DFT results

When the gas-phase dissociative electron attachment e⁻ + CF2=C=CF2 → C3F3 + F⁻ (parent molecule: tetrafluoroallene) is calculated with r²SCAN-D4//ωB97X-D3(BJ) (remark: not checked against measurements), the thermochemical threshold E<sub>th</sub>(0 K) is 1.65 eV.
We ran B2GP-PLYP-D3(BJ)//ωB97X-D3(BJ) on the gas-phase dissociative electron attachment e⁻ + TiCl3(NEtMe) → TiCl2(NEtMe) + Cl⁻ (remark: not checked against measurements) and found that its thermochemical threshold E<sub>th</sub>(0 K) is 0.86 eV.
We ran PBE0-D3(BJ)//ωB97X-D3(BJ) on the gas-phase dissociative electron attachment e⁻ + Al(SiH3)Cl → AlCl⁻ + SiH3 (remark: not checked against measurements) and found that its thermochemical threshold E<sub>th</sub>(0 K) is 0.89 eV.
When the gas-phase dissociative electron attachment e⁻ + TaCl4(OtBu) → TaCl3(OtBu)⁻ + Cl is calculated with r²SCAN-D4//ωB97X-D3(BJ) (remark: not checked against measurements), the thermochemical threshold E<sub>th</sub>(0 K) is 2.68 eV.
When the O-loss channel forming IrI2⁻ in DEA to gaseous IrOI2 is calculated with CCSD(T)//ωB97X-D3(BJ) (remark: not checked against measurements; some of this molecule's thresholds have a large triples correction; includes a large, rough spin-orbit shift), the thermochemical threshold E<sub>th</sub>(0 K) is 1.19 eV.
We ran B2GP-PLYP-D3(BJ)//ωB97X-D3(BJ) on the gas-phase dissociative ionization e⁻ + Co(allyl)(CO)2 → Co(allyl)(CO) + CO⁺ + 2 e⁻ (remark: not checked against measurements; the double hybrid and the other functionals disagree) and found that its thermochemical threshold E<sub>th</sub>(0 K) is 16.84 eV.
When the gas-phase dissociative ionization e⁻ + RuCpEt(CO)2 → RuCpEt(CO) + CO⁺ + 2 e⁻ is calculated with ωB97M-V//ωB97X-D3(BJ) (remark: not checked against measurements), the thermochemical threshold E<sub>th</sub>(0 K) is 15.59 eV.
When the gas-phase ion-pair formation e⁻ + SeH(OMe) → Se(OMe)⁺ + H⁻ + e⁻ is calculated with r²SCAN-D4//ωB97X-D3(BJ) (remark: not checked against measurements), the thermochemical threshold E<sub>th</sub>(0 K) is 10.86 eV.
We ran ωB97M-V//ωB97X-D3(BJ) on the gas-phase ion-pair formation e⁻ + AsCl2(NHMe) → AsCl2⁻ + NHMe⁺ (rearranged) + e⁻ (remark: not checked against measurements; a ground state's spin is unsure) and found that its thermochemical threshold E<sub>th</sub>(0 K) is 6.95 eV.
When the reaction CH<sub>2</sub>FO(g) + e⁻ → HCOF⁺(g) + H⁻(g) + e⁻ (parent molecule: fluoromethoxy radical) is calculated with ωB97M-V//ωB97X-D3(BJ) (remark: not checked against measurements), the thermochemical threshold E<sub>th</sub>(0 K) is 11.88 eV.
We ran ωB97M-V//ωB97X-D3(BJ) on the gas-phase dissociative ionization e⁻ + LuI2 → LuI⁺ + I + 2 e⁻ (remark: not checked against measurements) and found that its thermochemical threshold E<sub>th</sub>(0 K) is 10.03 eV.
When the gas-phase dissociative ionization e⁻ + C6HF5 → C6HF4 (SMILES Fc1[c]cc(F)c(F)c1F) + F⁺ + 2 e⁻ (parent molecule: pentafluorobenzene) is calculated with B2GP-PLYP-D3(BJ)//ωB97X-D3(BJ) (remark: this method's mean absolute error is over its lab check's limit), the thermochemical threshold E<sub>th</sub>(0 K) is 22.65 eV.
When the reaction V(SH)(g) + e⁻ → V(g) + SH⁺(g) + 2e⁻ is calculated with ωB97M-V//ωB97X-D3(BJ) (remark: not checked against measurements; a ground state's spin is unsure), the thermochemical threshold E<sub>th</sub>(0 K) is 13.51 eV.
When the gas-phase dissociative electron attachment e⁻ + MoCpBr → MoBr⁻ + Cp is calculated with B2GP-PLYP-D3(BJ)//ωB97X-D3(BJ) (remark: not checked against measurements), the thermochemical threshold E<sub>th</sub>(0 K) is 2.88 eV.
We ran PBE0-D3(BJ)//ωB97X-D3(BJ) on the gas-phase ion-pair formation e⁻ + SiH(OEt) → SiH⁻ + OEt⁺ (rearranged) + e⁻ (remark: not checked against measurements) and found that its thermochemical threshold E<sub>th</sub>(0 K) is 9.46 eV.
When the gas-phase ion-pair formation e⁻ + NiH(acac) → Ni(acac)⁺ + H⁻ + e⁻ (acac: acetylacetonato) is calculated with ωB97M-V//ωB97X-D3(BJ) (remark: not checked against measurements), the thermochemical threshold E<sub>th</sub>(0 K) is 8.85 eV.